[r2SCAN and r2SCAN+rVV10] WSe2 (space group P-6m2): largest electro-optic tensor element rij = 0.15 pm/V, maximum electro-optic figure of merit n³r = 7.60 pm/V, largest electro-optic n³r normalised to the permittivity along the field = 0.55 pm/V
[r2SCAN and r2SCAN+rVV10] Hg(ClO₃)(OH) (space group Pbcm): high-frequency dielectric constant = 3.10, ε_ionic = 4.53, n = 1.76, birefringence = 0.194, normal-incidence reflectance below the band gap = 0.076, optical polarizability = 9.22 Å³ per formula unit